Crystal & Case & Theory & Remark & Result \\
\hline
OH-terminated SiO$_2$(101) (α-cristobalite, single silanols, 4.9 OH nm⁻²) & etch step (*O)3SiCl + H2O(g) → (*O)2SiCl(OH) + *OH (H2O breaking the Si-O back bond), lateral cell size: 1.63 nm² & RPBE//r²SCAN+rVV10 & r2SCAN+rVV10 missed its lab check on barriers; a higher saddle may lie on the way & forward barrier from the adsorbed state 1.91 eV \\
β-Si$_3$N$_4$(0001) terminated with 6.0 NH$_2$ and 6.0 NH groups per nm² & reaction N-SiH2Cl* + NH3 + NH3 → N-SiH2(NH2)* + NH3·HCl (co-reactant's ligand exchange; following N-H* + SiH2Cl2 → N-SiH2Cl* + HCl; the grafted Si is bonded to one NH of the surface), 1.50 nm² simulation cell & r²SCAN+rVV10 & this method missed its lab check on barriers & E$_a$ (relative to the adsorbed state) 0.34 eV; TS energy vs. separated reactants -0.32 eV; backward barrier from the adsorbed products 0.31 eV \\
Si(110) with a single hydrogen atom chemisorbed on each first-layer silicon atom & etch step H2O2(g) → H2O (near the surface, with no covalent bond to it) + O (on the site's own Si and its neighbour Si), with the surface's Si-Si parted (the first reaction of H2O2 near the Si-Si back bond of (*Si)(*SiH)SiF2; once the site has reacted with 1 HF), lateral cell size: 1.25 nm² & HSE06-D3(BJ)//r²SCAN+rVV10 with a ωB97M-V cluster correction & r2SCAN+rVV10 missed its lab check on barriers; another bond may react more easily & forward barrier from the adsorbed state 0.83 eV; E$_{TS}$ (relative to separated reactants) 0.52 eV; backward activation energy E$_a$,b 6.26 eV \\
bare (110) face of InP & reaction PH2C(CH3)3(g) → PHC(CH3)3* + H* (dissociative adsorption; PHC(CH3)3 goes to the In atom and H to the P atom) at two top atoms that face each other across a trough (bare In and bare P), computational cell spanning 1.47 nm^2 & r²SCAN+rVV10 & this method missed its lab check on barriers & forward barrier from the adsorbed state 0.67 eV; energy of the transition state with respect to the infinitely separated reactants -0.50 eV; barrier ΔE‡ to the back reaction 0.11 eV \\
otherwise H-covered Ge(110) & reaction GeH3* + H* → GeH2* + H2(g) (elimination from an adsorbed fragment; the group's H leaves with the other site's H) at two bonded surface atoms (Ge-GeH3 and Ge-H), 1.36 nm² cell & rev-vdW-DF2//r²SCAN+rVV10 & not checked against measurements & activation energy barrier (E$_a$) 1.54 eV \\
otherwise Cl-saturated Si(001)(2×1) containing rebonded SB steps & reaction H* + H* → H2(g) (recombinative desorption) at two neighbouring rebonded atoms at a step's foot (Si-H and Ge-H), 4.73 nm² simulation cell & r²SCAN+rVV10 & this method missed its lab check on barriers & activation energy barrier (E$_a$) 2.00 eV; backward barrier from the adsorbed products 0.03 eV; energetic span of the reaction path, desorption included (largest rise from any state to a later one) 2.02 eV \\
hydroxylated α-Al2O3(0001), with 15.3 bridging OH per nm² & reaction O-H* + YCp3 → O-Y(C5H5)2* + CpH (first ligand exchange), 1.37 nm² cell & HSE06-D3(BJ)//r²SCAN+rVV10 & r2SCAN+rVV10 missed its lab check on barriers & forward barrier from the adsorbed state 1.09 eV; energy of the transition state with respect to the infinitely separated reactants -0.13 eV; backward activation energy from the adsorbed product complex 1.26 eV; overall barrier for reaction and desorption, taken as the largest uphill energy difference from any earlier to any later state 1.09 eV \\
GaN(10-10), with one F on each top Ga and one H on each top N & etch step *NH + HI(g) → I (on 1 Ga) + *NH-H (HI splitting its H-I bond), 0.99 nm² cell & rev-vdW-DF2//r²SCAN+rVV10 & not checked against measurements & forward barrier from the adsorbed state 1.96 eV; E$_{TS}$ (relative to separated reactants) 1.54 eV; backward activation energy E$_a$,b 0.59 eV; effective barrier (largest energy rise from an earlier to a later state along the pathway) 1.96 eV \\
GaAs(110) surface, no adsorbates or surface termination groups & reaction SiH3(NiPr2) → SiH3* + NiPr2* (dissociative adsorption), 1.35 nm² simulation cell & RPBE//r²SCAN+rVV10 & r2SCAN+rVV10 missed its lab check on barriers; a higher saddle may lie on the way & E$_a$ (relative to the adsorbed state) 2.06 eV; TS energy vs. separated reactants 2.16 eV; ΔE‡_rev 1.09 eV; overall reaction barrier, maximum energy rise from any state to a subsequent state 2.16 eV \\
4H-SiC(0001) with a monolayer of H (one on each outermost Si atom) & etch step (*C)3Si• + HCl(g) → (*C)3SiCl + H(g) (the dangling bond taking Cl from HCl), lateral cell size: 0.98 nm² & HSE06-D3(BJ)//r²SCAN+rVV10 with a CCSD(T) cluster correction & this method missed its lab check on barriers; on the hexagonally stacked one of this polytype's two terraces; semilocal DFT tends to lower or remove radicals' barriers & forward barrier from the adsorbed state 0.56 eV; E$_{TS}$ (relative to separated reactants) 0.42 eV; backward barrier from the surface-bound products 0.85 eV; overall reaction barrier, taken as the greatest climb from any state to a later one on the energy profile including desorption 0.56 eV \\
H-covered AlN(000-1) & reaction InCH3(g) + H* → InH(CH3)* (insertion in a surface bond) at a surface N atom, H on three top atoms in four, 1.00 nm² cell & r²SCAN+rVV10 & not checked against measurements & forward barrier from the adsorbed state 1.51 eV; energy of the transition state with respect to the infinitely separated reactants 0.27 eV; barrier ΔE‡ to the back reaction 1.28 eV \\
bare monoclinic ZrO2(-111) & reaction TiCl4 → TiCl3* + Cl* (dissociative adsorption), 1.33 nm² cell & r²SCAN+rVV10 & this method missed its lab check on barriers & forward barrier from the adsorbed state 0.34 eV; energy of the transition state with respect to the infinitely separated reactants -2.71 eV; barrier ΔE‡ to the back reaction 0.30 eV \\